Calculated properties

a-HfO2 with F coverage of 6.7 nm⁻², surface Hf atom (bonded to 3 O and 4 F, and to Cl of the adsorbate; 2.7 Å below the adsorbate-free surface's top heavy atom) beside intact adsorbed HCl, coverage 0.84 per nm²; r2SCAN+rVV10 (remark: one small patch, and a learned potential made the glass; the surface is metastable, as it has a lower form; at best metastable, as a reacted form is lower); minimum bond distance r_min(Hf–O) 1.98 Å; d_max(Hf–O) 2.04 Å; minimum bond distance r_min(Hf–F) 2.18 Å; d_max(Hf–F) 2.56 Å; Hf(surface)-Cl(adsorbate) bond distance 2.84 Å